Simulation summary

Compound	Space group	Case	Functional	Strain energy [meV per atom]	Mean in-plane stress σ_∥ (positive = tensile) [GPa]
ZrS₂Br₂	#12	+2% biaxial strain in the (001) plane	PET-OMat-S+D3(BJ) (machine-learned potential)	5.104	1.543